First-principles data

When the splitting of surface-bound SiI3CH3 into surface-bound SiI2CH3 and one iodine adatom on the silicon/titanium-terminated (131) face of C54 TiSi2 (a-axis shortest, c-axis longest) is calculated with rev-vdW-DF2 (remark: it probably has a faster way to split; further bonds break past the saddle), the length of the breaking Si-I bond in the transition state is 3.17 angstrom, the magnitude of the TS imaginary frequency with the slab atoms held fixed is 34 cm^-1, the q_Bader(ads) at the TS is -1.01 e and the E_ZPE(TS) − E_ZPE(IS) is 0.00 eV.